First-principles data

ZrHf2SSe5 [P3m1]
functional: MS-PBEl
effective mass of electrons: 0.56 m_e

K3In2GaO6 [C2/m, monoclinic]
functional: DFT-PBEsol
remark: without LO-TO splitting
highest optical phonon frequency at Γ: 495 cm⁻¹

BaZrAs2O8 [C2/m, monoclinic]
functional: DD-PBE0
calculated energy band gap: 7.42 eV

YHfPt4Ge2 [P-6m2]
functional: WC
density of states N(E) averaged over approximately E_F ± 0.2 eV: 0.207 states/eV per atom

Ti2V2Pt [I4/mmm, tetragonal]
functional: LAK
density of states N(E) averaged over approximately E_F ± 0.2 eV: 0.974 states/eV per atom

thortveitite (Sc2Si2O7) [C2/m], +3% biaxial strain in the (100) plane
functional: DFT-PBEsol
remark: without LO-TO splitting
highest optical phonon frequency at Γ: 1117 cm⁻¹

CrAg5 [Cmmm, orthorhombic]
functional: r2SCAN+rVV10
magnetic moment per atom: 0.00 μB per atom

ScCu2Au2Sn [Imm2, orthorhombic]
functional: optB88-vdW
density of states N(E) averaged over approximately E_F ± 0.4 eV: 0.535 states/eV per atom